ordered Rb<sub>0.8</sub>K<sub>0.2</sub>F (No. 87) by HSE06 => computed least direct gap 7.75 eV, computed band gap with spin-orbit coupling 7.70 eV
Sr<sub>2</sub>Ag<sub>3</sub>Sn<sub>2</sub> (No. 12) by r2SCAN => field gradient Vzz (Sr) 2.32 ×10²¹ V/m², field gradient's asymmetry (Sr) 0.06, quadrupole coupling size (Sr) 17.1 MHz, highest NQR line (Sr) 2.85 MHz, field gradient Vzz (Sn) -17.4 ×10²¹ V/m², field gradient's asymmetry (Sn) 0.97